{"formula": "CoPt₂", "sg": "Cmcm", "xc": "r2SCAN meta-GGA", "absorption cross section per unit volume of a small sphere in water from 400 to 700 nm [μm²/μm³]": 12, "absorption cross section per unit volume of a small sphere in water from 700 to 1350 nm [μm²/μm³]": 3.0}
{"formula": "CeCuSn", "sg": "P63/mmc", "xc": "r2SCAN meta-GGA", "absorption cross section per unit volume of a small sphere in water from 400 to 700 nm [μm²/μm³]": 18, "absorption cross section per unit volume of a small sphere in water from 700 to 1350 nm [μm²/μm³]": 4.8}